| Crystal | Space group | System | Theory | Mean transverse strain [%] |
|---|---|---|---|---|
| ordered Ga0.5Al0.5P | R3m | +3% uniaxial strain along [1-100] | DFT (PBE) | -0.662 |